compound & symmetry & case & theory & remark & result \\
\hline
the gas-phase ion-pair formation e⁻ + SiEtCl2 → SiEtCl⁺ + Cl⁻ + e⁻ & - & - & PBE0-D3(BJ)//ωB97X-D3(BJ) & not checked against measurements & thermodynamic energy threshold E$_{thr}$ at 0 K 8.23 eV \\
Pt & Fm-3m & Ag on Pt's site at the intrinsic stacking fault on (111) & RPBE on r2SCAN geometries & not checked against measurements & segregation energy at the site closest to the fault plane (negative = bound) -0.069 eV \\
low-density non-crystalline InGaZnO$_{4}$ (mass density 5.24 g/cm³) & - & O atom (bonded to 3 In and 1 Ga; 2.76 Å from the defect) at interstitial H (charge -1; as a hydroxyl; nearest metals Zn at 2.4 Å, In at 2.6 Å, In at 3.0 Å, Ga at 3.2 Å and Ga at 3.2 Å) & DFT-r2SCAN & such values missed their lab check; a learned potential made the glass; metals trap two of the electrons, and in HSE06 such forms are almost never as stable as charge +1; includes a lasting rearrangement of the glass & ¹⁷O quadrupole coupling constant (C_Q) -3.12 MHz; EFG tensor asymmetry 0.62 \\
NH$_{3}$* + Br* → NH$_{2}$* + HBr* over Mo(110) at an Br precoverage of 3.6 per nm² & - & lateral cell area: 1.12 nm² & harmonic transition-state theory on optB88-vdW//rev-vdW-DF2 & the same calculation in rev-vdW-DF2 missed its lab check on clean surfaces' barriers & log10 of the forward rate constant in site⁻¹ s⁻¹ at 200 °C and unit coverages -5.6; log10 of the forward rate constant in site⁻¹ s⁻¹ at 300 °C and unit coverages -2.4; log10 of the forward rate constant in site⁻¹ s⁻¹ at 400 °C and unit coverages -0.2; 300 °C reverse rate constant per site at unit coverages, log10(k/s⁻¹) 10.0 \\
reaction cyclo[C(CH(CH3)2)CH(O)CHC(CH3)CHCH]* → cymene* + O* on Ru(0001) & - & cymene: p-cymene & rev-vdW-DF2 & this method missed its lab check & barrier height from the adsorbed reactant to the transition state 0.57 eV \\
β-Si3N4 & P63/m & Si on N's site, charge +2, spin 1/2, on the N site with 3 Si at a mean 1.73 Å, about C1 symmetry & PBEsol on HSE06 geometries & - & total spin-up minus spin-down population of the N atoms 0.46 electrons; total spin-up minus spin-down population of the Si atoms 0.54 electrons \\
wurtzite AlN & P6$_{3}$mc & point defect $\mathrm{H_{i}}$, net spin moment: 1 μB for charge 0, 0 μB for charge -1 & r2SCAN + one-dimensional multiphonon theory with HSE06 coupling & one charge is never the lowest (negative U); such values missed their lab check badly, and real capture can be far faster & electron capture cross-section σ$_{n}$ at 300 K via direct multiphonon emission, defect charge q = 0 before capture 6.2e-19 cm² \\
amorphous In-Ga-Zn oxide (In:Ga:Zn = 4:2:3) & - & metal atom (of those within 4 Å) whose 1s level changes most at an O vacancy (charge +2) & LAK ΔSCF on r2SCAN geometries & not checked against measurements; a learned potential made the glass; some sites aren't minima in HSE06; some sites include a lasting rearrangement of the glass & 1σ scatter in ΔE$_{B}$(Zn 2p) over 11 sites where the atom is Zn 0.39 eV \\
surface step CHOH(ads) → COH(ads) + H(ads) on CsCl-structured RuSi(110) with mixed Ru/Si termination & - & - & harmonic transition-state theory on r2SCAN+rVV10//rev-vdW-DF2 & the same calculation in rev-vdW-DF2 missed its lab check on barriers & log10 of the rate constant of the forward reaction in s⁻¹ at 200 °C 7.2; log10 of the rate constant of the forward reaction in s⁻¹ at 300 °C 8.2; log10 of the rate constant of the forward reaction in s⁻¹ at 400 °C 8.8; 300 °C reverse rate constant per site at unit coverages, log10(k/s⁻¹) 8.3 \\
pristine W(110) & - & H2O adsorbed on a full inhibitor layer of ethanol (bound by EtOH → C2H5O* + ½ H2; 6.7 per nm²), slab cell with a surface area of 1.48 nm² & RPBE//r2SCAN+rVV10 & r2SCAN+rVV10 missed its lab check on layers' densities and losses; includes a rearrangement of the surface & molecular E$_{ads}$, negative for exothermic adsorption 0.29 eV \\
rutile SnO2 & P42/mnm & Ta on Sn's site, charge +1, atom: Sn with 6 O at 2.04 to 2.12 Å, 3.2 Å from the defect & PBEsol ΔSCF on r2SCAN geometries & such values missed their lab check, which had only other elements & Sn 3d BE shift vs. pristine crystal 0.49 eV \\
AlN (wurtzite), Mg content 16.7% and Ti content 16.7% of cation sites & - & (0001) film, 0% epitaxial strain, one Al$_{32}$Mg$_{8}$Ti$_{8}$N$_{48}$ SQS supercell, single-domain state & DFT (LDA) & not checked against measurements & piezoelectric tensor element e33 2.11 C/m²; piezoelectric tensor element e31 -0.66 C/m²; piezoelectric tensor element e15 -0.27 C/m²; effective piezoelectric stress coefficient e$_{31}$,f of a clamped film -1.78 C/m² \\
alpha-quartz SiO2 & P3221 & C on O's site next to interstitial Cu, charge 0, spin 1/2, about C1 symmetry, nucleus: O with 2 Si at 1.61 Å, 3.36 Å from the atom with the most spin & r2SCAN on HSE06 geometries & - & nuclear quadrupole coupling constant of ¹⁷O -5.30 MHz; spin-up minus spin-down electron count in the atom's Voronoi cell 0.010 electrons \\
CH2OH adsorbed on Ni/Si-terminated NiSi(111) & - & - & optB88-vdW//rev-vdW-DF2 & the same calculation in rev-vdW-DF2 missed its lab check & ΔE$_{f}$ (vs. CH$_{4}$(g), H$_{2}$O(g), H$_{2}$(g)) 0.50 eV \\
reaction CH3NCH* → CH3N* + CH* on Mo/Si-terminated tetragonal MoSi2(110) & - & - & r2SCAN+rVV10//rev-vdW-DF2 & the same calculation in rev-vdW-DF2 missed its lab check & barrier height from the adsorbed reactant to the transition state 1.29 eV \\
MoO$_{2}$Cl$_{2}$ adsorption on clean P4_2/mnm TiO$_{2}$(110) & - & 0.87 intact molecules per nm² & r2SCAN+rVV10 & at best metastable, as a reacted form is lower in r2SCAN+rVV10 & substrate deformation energy E$_{def}$,sub 2.54 eV; distortion energy of the adsorbate, E$_{dist}$,ads 2.62 eV; interaction energy between the distorted adsorbate and distorted surface -6.67 eV; dispersion component of the adsorption energy from the nonlocal correlation functional -0.44 eV; ZPE change on adsorption 0.03 eV; ω$_{max}$ of the adsorbate (harmonic) 1046 cm⁻¹ \\
TiO$_{2}$ in the rutile structure & - & (100) film strained 25% of the way to the lattice of RuO2, space group Pnnm, the ideal rutile cell's axes & r2SCAN+rVV10 & not checked against measurements; its symmetry isn't settled & a-axis length 4.570 angstrom; b 4.554 angstrom; lattice parameter c 2.989 angstrom; unit-cell volume per formula unit (V/Z) 31.11 Å³ \\
SiOₓ glass (x = 1.5, simulated as Si$_{44}$O$_{66}$) & - & reaction Si-O + H2O → Si-OH + H-O of one molecule with one Si-O bond, one Si–O–Si linkage of 141° picked for low TS energy, reacting bond 1.64 Å, with 3 O and 1 Si on the attacked Si and 2 Si on the leaving O & transition-state theory on r2SCAN+rVV10 & not checked against measurements; the glass is a bond-switching model; no tunnelling or back reaction & lg A at 25 °C (prefactor A in s⁻¹, incl. ZPVE contribution) 13.3; lg k at 400 °C (rate constant k in s⁻¹, reactant molecule already beside the bond) 5.7; log10 per-bond rate (s⁻¹, equilibrated with 1 bar of gas, 400 °C) 1.8; lg A at 400 °C (prefactor A in s⁻¹, incl. ZPVE contribution) 12.3; lg k at 900 °C (rate constant k in s⁻¹, reactant molecule already beside the bond) 8.2; log10 per-bond rate (s⁻¹, equilibrated with 1 bar of gas, 900 °C) 3.3 \\
rock-salt MgO & - & (111) film at +1% biaxial strain, space group R-3m, pseudocubic axes a ≤ b ≤ c, single domain at 0 K and fixed strain & DFT-PBEsol & not checked against measurements; r2SCAN+rVV10 misses the rise in permittivity seen in real (Be,Mg)O films & mean static relative permittivity 10.6; static dielectric constant ε$_{s}$ normal to the film plane 10.6; a-axis static dielectric constant 10.6; static dielectric constant along b 10.6; total (ionic + electronic) dielectric constant in the c direction 10.6 \\
substitutional Nb at the Ti site 1.0 Å below the Si-terminated C54-TiSi$_{2}$(111) surface & - & shortest axis a, longest axis c & rev-vdW-DF2 & the clean surface is partly reconstructed & height h of Nb above the top atoms of the bare surface -0.99 angstrom; deviation of the niobium atom from the regular lattice position 0.03 angstrom; nearest-neighbor Nb–Si distance 2.52 angstrom; net Bader charge of Nb 0.71 e; largest atomic displacement in the host lattice 0.06 angstrom \\
H$_{2}$O$_{2}$/Ni(111) adsorption system & - & - & detailed balance with unit sticking on rev-vdW-DF2 & this method missed its lab check on binding energies & log10 of the desorption rate constant in s⁻¹ at 200 °C 9.8; log10 of the desorption rate constant in s⁻¹ at 300 °C 10.7; log10 of the desorption rate constant in s⁻¹ at 400 °C 11.3 \\
(Gd, Nb) co-doped monoclinic HfO$_{2}$ (P21/c) with 3.12% Gd and 3.12% Nb on the cation sites & - & zero pressure, one Hf$_{30}$GdNbO$_{64}$ SQS & DFT-PBEsol & - & average low-frequency dielectric constant at constant strain 18.8; minimum principal static dielectric constant (clamped, constant strain) 15.3; ε$_{2}$^S (static, ε$_{1}$^S ≤ ε$_{2}$^S ≤ ε$_{3}$^S, principal values) 19.5; largest eigenvalue of the static dielectric tensor at fixed strain 21.6 \\
gaseous AlMe3(thf) & - & name: trimethyl(tetrahydrofuran)aluminium & ωB97M-V//ωB97X-D3(BJ) & - & energy change of the cation on relaxation from the neutral geometry -1.06 eV \\
the Σ9 (111)/(-1-15)[1-10] asymmetric tilt grain boundary in diamond-cubic Si & - & - & DFT-r2SCAN & from thin grains and few k-points, so it can be tenths of an eV off & energy of the highest occupied state relative to the bulk valence-band top -0.11 eV; lowest unoccupied level measured from the bulk CBM 0.02 eV \\